First-principles data

Compound, System, Method, Remark, Result
vacant O site near the boundary between non-crystalline HfO2 and non-crystalline SiO2 (model 2), "5.3 Å into the amorphous SiO2 from interface 1, total charge 0, reaction: Si-Si + H2 → Si-H + H-Si", HSE06, one path at one site in one model; not checked against measurements, "initial-state energy on the reaction path, measured from the bare neutral site and isolated H2 0.11 eV; energy at the top of the minimum-energy path relative to the unreacted neutral site and isolated H2 1.95 eV; energy of the final state with respect to the neutral site plus free H2 -1.02 eV"
normal Al-O bond close to the 4H-SiC(0001)/Al2O3 interface, "1.3 Å into the amorphous Al2O3 from interface 1, the Si face, (0001), of 4H-SiC against Al2O3, total charge 0, reaction: Al-O + H2 → Al-H + H-O", RPBE, one path at one site in one model; the bonds that change differ from those named; not checked against measurements, "initial-state energy on the reaction path, measured from the bare neutral site and isolated H2 1.08 eV; energy at the top of the minimum-energy path relative to the unreacted neutral site and isolated H2 2.21 eV; energy of the final state with respect to the neutral site plus free H2 1.92 eV"
normal In-O bond in the near-interface region of Al2O3 on cation-terminated In0.5Ga0.5As(001), "0.5 Å into the amorphous Al2O3 from interface 1, the upper cation-terminated (001) face of In0.5Ga0.5As against Al2O3, total charge 0, reaction: among the atoms of In-O + H2, a step that breaks As-In, As-In, Ga-O, In-O and H-H and forms In-O, In-O, Ga-H and O-H", r2SCAN, one path at one site in one model; not checked against measurements, "initial-state energy on the reaction path, measured from the bare neutral site and isolated H2 0.51 eV"
non-defective Hf-O bond near the HfO2-on-InP(001) interface (In-terminated), "3.0 Å into the amorphous HfO2 from interface 1, the upper cation-terminated (001) face of InP against HfO2, total charge 0, reaction: Hf-O + H2 → Hf-H + H-O", r2SCAN, one path at one site in one model; the bonds that change differ from those named; not checked against measurements, "initial-state energy on the reaction path, measured from the bare neutral site and isolated H2 0.37 eV; energy at the top of the minimum-energy path relative to the unreacted neutral site and isolated H2 0.88 eV; energy of the final state with respect to the neutral site plus free H2 0.44 eV"
O monovacancy close to the am-SiO2/beta-Ga2O3(-201) heterointerface, "2.9 Å into the β-Ga2O3 from interface 1, total charge 0, reaction: the O vacancy + H2 → 2 H on its cations", r²SCAN+rVV10, one path at one site in one model; not checked against measurements, "initial-state energy on the reaction path, measured from the bare neutral site and isolated H2 0.30 eV; energy at the top of the minimum-energy path relative to the unreacted neutral site and isolated H2 0.69 eV; energy of the final state with respect to the neutral site plus free H2 -0.71 eV"
intact Si-O bond near the HfSiO4/Si interface on the (001) face, "0.1 Å into the Si from interface 1, the upper (001) face of Si against HfSiO4, total charge 0, reaction: Si-O + H2 → Si-H + H-O", HISS, one path at one site in one model; not checked against measurements, "initial-state energy on the reaction path, measured from the bare neutral site and isolated H2 0.23 eV; energy at the top of the minimum-energy path relative to the unreacted neutral site and isolated H2 2.40 eV; energy of the final state with respect to the neutral site plus free H2 1.23 eV"
O vacancy near the interface of SiO2 deposited on the polar faces of GaN, "2.8 Å into the amorphous SiO2 from interface 2, the N face, (000-1), of GaN against SiO2, total charge 0, reaction: Si-Si + H2 → Si-H + H-Si", HSE06, one path at one site in one model; not checked against measurements, "initial-state energy on the reaction path, measured from the bare neutral site and isolated H2 0.05 eV; energy at the top of the minimum-energy path relative to the unreacted neutral site and isolated H2 1.15 eV; energy of the final state with respect to the neutral site plus free H2 -1.71 eV"
near-interface V_O at the 4H-SiC(11-20)/SiO2 interface, "5.0 Å into the amorphous SiO2 from interface 1, total charge 0, reaction: Si-Si + H2 → Si-H + H-Si", HISS, one path at one site in one model; not checked against measurements, "initial-state energy on the reaction path, measured from the bare neutral site and isolated H2 0.14 eV; energy at the top of the minimum-energy path relative to the unreacted neutral site and isolated H2 2.10 eV; energy of the final state with respect to the neutral site plus free H2 -1.32 eV"
normal Al–O bond near the Al2SiO5/GaN interface on the (0001) face, "1.1 Å into the amorphous Al2SiO5 from interface 2, the N face, (000-1), of GaN against Al2SiO5, total charge 0, reaction: Al-O + H2 → Al-H + H-O", HISS, one path at one site in one model; the bonds that change differ from those named; not checked against measurements, "initial-state energy on the reaction path, measured from the bare neutral site and isolated H2 1.43 eV; energy at the top of the minimum-energy path relative to the unreacted neutral site and isolated H2 2.79 eV"
oxygen vacancy near the a-Al2O3/a-SiO2 interface, "2.6 Å into the amorphous Al2O3 from interface 1, total charge 0, reaction: the O vacancy + H2 → 2 H on its cations", r2SCAN, one path at one site in one model; not checked against measurements, "initial-state energy on the reaction path, measured from the bare neutral site and isolated H2 1.01 eV; energy at the top of the minimum-energy path relative to the unreacted neutral site and isolated H2 1.21 eV; energy of the final state with respect to the neutral site plus free H2 -1.12 eV"